First-principles data

rev-vdW-DF2 predicts that an ordered monolayer of the aminosilane C12H29NSi (O-H* + R-SiMe2(NMe2) → O-SiMe2R* + HNMe2, R = octyl) on (0001)-oriented alpha-quartz SiO2 substrate with 9.7 geminal surface hydroxyls per nm² (areal density 1.95 nm⁻², 2-molecule supercell) (remark: this kind of calculation missed its lab check; such tilts were far too large) has an average chain tilt angle with respect to the surface normal of 64.5 deg. rev-vdW-DF2 predicts that an ordered monolayer of the phosphonic acid C6H7O3P (R-PO(OH)2 → RPO3H* + ½ H2, R = phenyl) on pristine Ta(110) (areal density 5.21 nm⁻², 2-molecule supercell) (remark: this kind of calculation missed its lab check; such tilts were far too large; a proton has passed between the heads, so the equation gives their average form) has an average chain tilt angle with respect to the surface normal of 11.5 deg. rev-vdW-DF2 predicts that an ordered monolayer of the phosphonic acid C11H26NO3P (R-PO(OH)2 → RPO3H* + H*, R = 11-aminoundecyl, H* on a surface anion) on bare monoclinic HfO2(-111) (4.58 molecules per nm², 2 per cell) (remark: this kind of calculation missed its lab check; such tilts were far too large; a proton has passed between the heads, so the equation gives their average form) has an average chain tilt angle with respect to the surface normal of 35.5 deg. rev-vdW-DF2 gives an ordered monolayer of the thiol C12H10S (R-SH → RS* + ½ H2, R = biphenyl-4-yl) on pristine Ag(111) (areal density 3.97 nm⁻², 2-molecule supercell) (remark: this kind of calculation missed its lab check; without the metal adatoms that real thiolates bind; such tilts were far too large) an average chain tilt angle with respect to the surface normal of 36 deg. rev-vdW-DF2 gives an ordered monolayer of the alkene C12H7F17 (Si-H* + R-CH=CH2 → Si-CH2CH2R*, R = 1H,1H,2H,2H-perfluorodecyl) on H-terminated Si(100)-(2×1) (one H per dimer atom) (areal density 2.26 nm⁻², 2-molecule supercell) (remark: this kind of calculation missed its lab check; such tilts were far too large) an average chain tilt angle with respect to the surface normal of 55.5 deg. rev-vdW-DF2 gives an ordered monolayer of the phosphonic acid C8H19O3P (R-PO(OH)2 → RPO3* + H2, R = octyl) on pristine Cu(111) (areal density 5.21 nm⁻², 2-molecule supercell) (remark: this kind of calculation missed its lab check; such tilts were far too large; includes a rearrangement of the surface) an average chain tilt angle with respect to the surface normal of 26 deg. rev-vdW-DF2 predicts that an ordered monolayer of the sulfonic acid C8H18O3S (R-SO3H → RSO3* + ½ H2, R = octyl) on pristine W(110) (areal density 4.04 nm⁻², 2-molecule supercell) (remark: this kind of calculation missed its lab check; such tilts were far too large) has an average chain tilt angle with respect to the surface normal of 43 deg. rev-vdW-DF2 gives an ordered monolayer of the phosphonic acid C8H19O3P (R-PO(OH)2 → RPO3H* + H*, R = octyl, H* on a surface anion) on bare monoclinic WO3(001) (3.69 molecules per nm², 2 per cell) (remark: this kind of calculation missed its lab check; such tilts were far too large; protons moved, so the layer isn't quite the equation's product) an average chain tilt angle with respect to the surface normal of 49.5 deg. rev-vdW-DF2 gives an ordered monolayer of the amine C8H19N (R-NH2 → RNH2*, R = octyl) on unfunctionalized Cu2O(111) (areal density 4.84 nm⁻², 3-molecule supercell) (remark: this kind of calculation missed its lab check; such tilts were far too large; a non-stoichiometric surface may be more stable; not every molecule is bonded to the surface; includes a rearrangement of the surface) an average chain tilt angle with respect to the surface normal of 31 deg. rev-vdW-DF2 predicts that an ordered monolayer of the alcohol C10H5F17O (R-OH → RO* + H*, R = 1H,1H,2H,2H-perfluorodecyl, H* on a surface anion) on bare α-Al2O3(0001) (2.04 molecules per nm², 2 per cell) (remark: this kind of calculation missed its lab check; such tilts were far too large; a surface atom has sunk, which raises the work function, and another form may be as low) has an average chain tilt angle with respect to the surface normal of 55.5 deg. rev-vdW-DF2 predicts that an ordered monolayer of the alkene C12H7F17 (Ge-H* + R-CH=CH2 → Ge-CH2CH2R*, R = 1H,1H,2H,2H-perfluorodecyl) on Ge(100)-(2×1), with one H on each dimer atom (3.13 molecules per nm², 2 per cell) (remark: this kind of calculation missed its lab check; such tilts were far too large) has an average chain tilt angle with respect to the surface normal of 40.5 deg.